Calculated properties

wet-etch step in which H<sub>3</sub>PO<sub>4</sub> in water breaks the Ga-As bond of the GaAs cluster model Ga(OH)<sub>2</sub>(H<sub>2</sub>O)-AsH<sub>2</sub>, 1 further explicit water, etchant at 1 mol/L, a path on which the metal first binds the new group
functional: ωB97M-V/C-PCM//B3LYP-D4
remark: this method missed its lab check; the change with temperature is unreliable; the metal has fewer neighbors than in many solids, so may react far more easily than its film; the metal may hold too few waters; ωB97M-V's barriers on metals are below measured ones
log10 of the Eyring rate per bond in s⁻¹ (80 °C, 1 mol/L of etchant): 1.9
log10 of the Eyring rate per bond in s⁻¹ (160 °C, 1 mol/L of etchant): 4.1

aqueous Si-O scission with OH⁻ as the etching species (Si(OH)<sub>2</sub>F-OSi(OH)<sub>3</sub> cluster for SiO<sub>2</sub>), no further explicit waters, etchant at 1 mol/L, associative path
functional: r2SCAN-D4/SMD//B3LYP-D4
remark: this method missed its lab check; the change with temperature is unreliable; with so few waters the separated reactants lie too high, so the etchant seems too reactive
log10 of the Eyring rate per bond in s⁻¹ (80 °C, 1 mol/L of etchant): 7.5

the aqueous cleavage of the Si-N bond of Si(OH)3-N(CH3)2 (a cluster model of SiCN) by H3PO4, 3 further explicit waters, etchant at 1 mol/L, associative path
functional: ωB97M-V/C-PCM//B3LYP-D4
remark: this method missed its lab check; the change with temperature is unreliable; ωB97M-V's Si-N barriers are far below those from measured etch rates
log10 of the Eyring rate per bond in s⁻¹ (80 °C, 1 mol/L of etchant): 9.1
log10 of the Eyring rate per bond in s⁻¹ (160 °C, 1 mol/L of etchant): 9.9

aqueous cleavage of the Si-O bond of Si(CH3)3-OSi(OH)3 (a cluster model of a silylated oxide or low-k film) by water, extra explicit H2O: 3, medium: pure water, mechanism: direct with no adduct
functional: r2SCAN-D4/SMD//B3LYP-D4
remark: this method missed its lab check; the change with temperature is unreliable
log10 of the Eyring rate per bond in s⁻¹ (80 °C, in pure water): -10.1
log10 of the Eyring rate per bond in s⁻¹ (160 °C, in pure water): -7.3

hydrolysis of the Si–N bond in the silicon nitride cluster model Si(NH<sub>2</sub>)<sub>2</sub>F-NHSiH<sub>3</sub> by water in aqueous solution, in neat water with 6 additional explicit waters, associative route
functional: r2SCAN-D4/SMD//B3LYP-D4
remark: this method missed its lab check; the change with temperature is unreliable; ωB97M-V's Si-N barriers are far below those from measured etch rates
log10 of the Eyring rate per bond in s⁻¹ (80 °C, in pure water): 5.5
log10 of the Eyring rate per bond in s⁻¹ (160 °C, in pure water): 4.9

aqueous oxidation of the Si-Si bond of Si(OSiH3)3-SiH3 (a cluster model of silicon under its native oxide) by peracetic acid, 3 extra explicit H2O, [etchant] = 1 M, multistep oxidation pathway
functional: r2SCAN-D4/SMD//B3LYP-D4
remark: this method missed its lab check; the change with temperature is unreliable
log10 of the Eyring rate per bond in s⁻¹ (80 °C, 1 mol/L of etchant): 1.4

hydrolytic Si–O scission aided by H<sub>3</sub>PO<sub>4</sub>(aq) in the Si(CH<sub>3</sub>)<sub>2</sub>(OH)-OSiH<sub>3</sub> cluster representing a low-k SiCOH dielectric, associative pathway, 3 additional explicit waters, etchant concentration 1 mol/L
functional: LC-ωPBE-D3(BJ)/SMD//B3LYP-D4
remark: this method missed its lab check; the change with temperature is unreliable
log10 of the Eyring rate per bond in s⁻¹ (80 °C, 1 mol/L of etchant): -3.4
log10 of the Eyring rate per bond in s⁻¹ (160 °C, 1 mol/L of etchant): -2.4

the aqueous cleavage of the Si-O bond of SiF2-O in the ring SiF2O(SiH2O)2 (a cluster model of strained SiO2) by acid hydrolysis with H3O⁺, 3 further explicit waters, etchant at 1 mol/L, associative path
functional: PBE0-D3(BJ)/SMD//B3LYP-D4
remark: this method missed its lab check; the change with temperature is unreliable; probably too high, as the hydronium must stay beside the bond
log10 of the Eyring rate per bond in s⁻¹ (80 °C, 1 mol/L of etchant): 0.1
log10 of the Eyring rate per bond in s⁻¹ (160 °C, 1 mol/L of etchant): 0.7

aqueous-phase Si–C scission by HF<sub>2</sub>⁻ in the Si(OH)<sub>3</sub>-C(SiH<sub>3</sub>)<sub>3</sub> cluster model of SiC or SiCO, associative pathway, 3 additional explicit waters, etchant concentration 1 mol/L
functional: LC-ωPBE-D3(BJ)/SMD//B3LYP-D4
remark: this method missed its lab check; the change with temperature is unreliable
log10 of the Eyring rate per bond in s⁻¹ (80 °C, 1 mol/L of etchant): -3.8

the aqueous cleavage of the Si-H bond of Si(SiH3)(PH2)(OH)-H (a cluster model of silicon with phosphorus) by HF2⁻, 3 further explicit waters, etchant at 1 mol/L, associative path
functional: r2SCAN-D4/SMD//B3LYP-D4
remark: this method missed its lab check; the change with temperature is unreliable
log10 of the Eyring rate per bond in s⁻¹ (80 °C, 1 mol/L of etchant): 3.9

aqueous cleavage of the Si-Si bond of SiH(OH)-SiH2 in the ring SiH(OH)(SiH2)3 (a cluster model of amorphous silicon) by OH⁻, associative pathway, 3 additional explicit waters, etchant concentration 1 mol/L
functional: PBE0-D3(BJ)/SMD//B3LYP-D4
remark: this method missed its lab check; the change with temperature is unreliable
log10 of the Eyring rate per bond in s⁻¹ (80 °C, 1 mol/L of etchant): 4.3

the aqueous cleavage of the Si-O bond of Si(OSiH3)2F-OSiH3 (a cluster model of SiO2) by H2SO4, 3 further explicit waters, etchant at 1 mol/L, its parts already together, associative path
functional: r2SCAN-D4/SMD//B3LYP-D4
remark: this method missed its lab check; the change with temperature is unreliable
log10 of the Eyring rate per bond in s⁻¹ (80 °C, 1 mol/L of preassociated etchant): 0.1
log10 of the Eyring rate per bond in s⁻¹ (160 °C, 1 mol/L of preassociated etchant): 0.4